Calculated properties

- In₂Ga₅P₄As₃ [Cm]: r2SCAN lowest optical phonon at the zone centre (negative if imaginary) 54.93 cm⁻¹
- intermetallic Mg₃ZrPd₄ [P4/mmm]: PBEsol lowest optical phonon at the zone centre (negative if imaginary) 66.86 cm⁻¹
- AgCu₂PS₄ [Pmn2₁], [010] axis strained uniaxially by +2.4%: r2SCAN lowest optical phonon at the zone centre (negative if imaginary) 41.00 cm⁻¹, mean electronic relative permittivity 7.843, long-wavelength refractive index (mean over directions) 2.800
- intermetallic MgHfAg₄ [Cmmm], at 3 GPa: PBEsol lowest optical phonon at the zone centre (negative if imaginary) 25.24 cm⁻¹
- titanium aluminum carbide Ti₂AlC [R-3m], (11-20)-plane biaxial strain: -1%: PBEsol lowest optical phonon at the zone centre (negative if imaginary) 183.8 cm⁻¹
- intermetallic Nb₂Pd₃ [Immm], +3% [010] uniaxial strain, lateral dimensions fixed: MACE-MPA-0 (machine-learned potential) lowest optical phonon at the zone centre (negative if imaginary) 55.00 cm⁻¹
- CaTlSbBr₂Cl₄ [C2]: r2SCAN lowest optical phonon at the zone centre (negative if imaginary) 22.79 cm⁻¹, mean electronic relative permittivity 3.522, long-wavelength refractive index (mean over directions) 1.877
- Ca2Co4B4ON [Cmmm], +2.4% uniaxial strain along [100], other dimensions held: PBEsol lowest optical phonon at the zone centre (negative if imaginary) 165.2 cm⁻¹
- chalcopyrite zinc silicon arsenide: PBEsol lowest optical phonon at the zone centre (negative if imaginary) 72.18 cm⁻¹
- ordered HgSe₀.₂₅Te₀.₇₅ [I-42m], cell parameters taken from Cd₄SeTe₃: r2SCAN lowest optical phonon at the zone centre (negative if imaginary) 12.15 cm⁻¹
- In3SiCN3 [Pm]: PET-OMat-S (machine-learned potential) lowest optical phonon at the zone centre (negative if imaginary) 89.27 cm⁻¹
- Na₂HOCl [P2₁/m]: MACE-MPA-0 (machine-learned potential) lowest optical phonon at the zone centre (negative if imaginary) 70.32 cm⁻¹
- intermetallic Ag₅Al [P4/mmm], [100] axis strained uniaxially by -0.75%: PBEsol lowest optical phonon at the zone centre (negative if imaginary) 57.48 cm⁻¹
- ordered RbMgAs₀.₅Sb₀.₅ [P4mm]: PET-OMat-S (machine-learned potential) lowest optical phonon at the zone centre (negative if imaginary) 61.46 cm⁻¹
- copper cadmium zinc sulfide Cu₃CdZn₂S₆ [P3m1]: PBEsol lowest optical phonon at the zone centre (negative if imaginary) 30.88 cm⁻¹
- ordered Zr₀.₅Ti₂.₅GaN [Amm2]: PET-MAD-S 1.6 (machine-learned potential) lowest optical phonon at the zone centre (negative if imaginary) 121.5 cm⁻¹